First-principles data

At the GGA-PBE level, a two-dimensional crystal of ZrSeS (remark: doubtful: the cell and its end members may not have kept one structure) shows an alloy formation energy referenced to the corresponding ZrS2 and ZrSe2 sheets of 1.851 meV per atom.